Calculations on Co3Ni (R-3m, no. 166) with PBEsol+DMFT yield a largest local d moment surviving at long times in the paramagnet of 0.719 μB, a largest instantaneous d-electron local moment of 1.603 μB and a quasi-particle mass in units of the bare band mass of 2.068. Calculations on AgAuBi8 (C222) (on the lattice of AgAuSn8) with MS2 (remark: doubtful) yield a density of states within about 0.2 eV of the Fermi energy of 0.451 states/eV per atom. Calculations on YNi2TaO6 (R3, no. 146) with r2SCAN meta-GGA yield an effective mass of electrons of 3.58 m_0. With r²SCANh, we obtain for NaCuSe (P63/mmc, no. 194) a theoretical bandgap of 1.2 eV. Calculations on Pd2Se (P63/mmc, no. 194) with DFT (PBEsol) yield an atomic volume of 17 Å³ per atom. With r2SCAN meta-GGA, we obtain for Mg2AgO6I (R3, no. 146) (R3 site ordering, fraction of unlike pairs = 88%) an atomic volume of 12 Å³ per atom. With r²SCAN+rVV10, we obtain for Pb3Mg2S5 (R3m, no. 160) an atomic volume of 26 Å³ per atom. With DFT (PBEsol), we obtain for Ag2MgSnSTe3 (Cc) (remark: doubtful: the gap is so narrow that the bands may be crossed or inverted) a theoretical minimum direct band gap of 0.127 eV.